rev-vdW-DF2 run on H₂* dissociation to 2 H* on CoSi₂(111) (Si-terminated, 9.9 Cl/nm² precoverage), slab cell with a surface area of 1.12 nm² (remark: this method missed its lab check on clean surfaces' barriers; the surface itself rearranges; the layer rearranges into a lower form than its reference; the layer has a lower arrangement that the search missed; the barrier may be too high, as the path starts above the reactants' lowest state; counts from the reactant's rearranged layer; the top may be too high, as its layer is in a higher form than the reactant's; may include a further rebuilding of the surface; DFT didn't follow the whole path) finished: activation energy from the adsorbed reactant = 1.53 eV
r²SCAN with a full core hole run on a-InGaZnO₄ (cooling rate 3 K/ps), O atom (neighbours Zn at 2.03 Å (which has 5 O), In at 2.11 Å (5 O), In at 2.19 Å (6 O), Zn at 2.21 Å (5 O)), melt-quench model no. 5, without defects, 1 eV smearing, energy calibration from the experimental ZnO peak position (remark: such values missed their lab check; a learned potential made the glass) finished: E_onset (O K-edge, σ = 0.25 Mb) = 531.27 eV, center of gravity of the O K-edge absorption from 528 to 548 eV = 538.33 eV, O K-edge NEXAFS peak position (1st of 4) = 532.8 eV, energy position of oxygen K-edge XANES peak 2 of 4 = 535.6 eV, hν at O K-edge XAS peak 3 of 4 = 539.5 eV, O K-edge XAS peak position (4th of 4 peaks) = 546.7 eV